First-principles data

r²SCAN+rVV10 with HSE06 band edges gives F replacing Se in wurtzite MgSe (growth conditions most conducive to defect formation) a defect formation energy at mid-gap of 1.08 eV.
r²SCAN+rVV10 predicts that C$_{10}$H$_{18}$O$_{4}$Sn$_{2}$ (100) (P$\bar{1}$, triclinic) (H (out of H$_{3}$C$_{2}$O$_{2}$) termination above H$_{2}$C (out of H$_{3}$C), H, C, Sn, 2 H, H (out of H$_{3}$C), H$_{4}$O, C, H$_{3}$C, H$_{2}$C$_{2}$O$_{2}$ (out of H$_{3}$C$_{2}$O$_{2}$) and C) has an offset of occupied surface levels above the VB edge of 0.43 eV, a depth of empty surface states below the conduction band minimum of 0.37 eV and a directionally averaged tensile surface stress of 0.0 N/m.